Simulation summary

| formula | space group | system | functional | calculated band gap [eV] |
|---|---|---|---|---|
| cubic ordered Ba₀.₇₅Sr₀.₂₅O | Pm3̄m, No. 221 | +3% [110]/[001] shear strain | DFT-PBEsol | 1.93 |
| L12 ZrRh3 | Pm-3m | - | DFT (LDA) | 0.00 |
| rhombohedral carbon dioxide (CO₂) | R3̄m, No. 166 | pressure: 3 GPa | r²SCAN+D3(BJ) | 7.54 |
| In4PAsSb2 | Pmm2 | +1% biaxial strain in the (001) plane | DFT-HSE06 | 0.35 |
| tetragonal Al₄Nb₂Sc | I4/mmm, No. 139 | - | MS2 | 0.00 |
| K2MgSiS4 | I-42m | - | DFT-HSE06 | 4.70 |
| orthorhombic CsS | Immm, No. 71 | - | M06-SX | 2.58 |
| YHBrI | P63mc | at 3 GPa | HSE06+D3 | 3.94 |
| orthorhombic LiYSrSe₃ | Cmcm, No. 63 | - | DFT-HSE06 | 2.37 |
| cubic AlZnAgSc | F4̄3m, No. 216 | +2% equibiaxial strain in (001) | DFT-HSE06 | 0.00 |
| monoclinic ordered K₀.₅Rb₀.₅TlO | Cm, No. 8 | - | DFT-HSE06 | 1.90 |
| rhombohedral Sn₃HfS₅Se₃ | R3m, No. 160 | - | HSE12s | 1.13 |
| cubic NbAlPb₂O₆ | Fm3̄m, No. 225 | lattice fixed to that of Ba₂AlNbO₆ | DFT-HSE06 | 3.74 |
| monoclinic BiCaSbF₈ | Cm, No. 8 | - | LAK | 5.21 |
| KCrO2 | Cmcm | - | DD-r²SCANH | 5.48 |
| TaNbSe | P4/nmm | - | HSE06+D3(BJ) | 0.00 |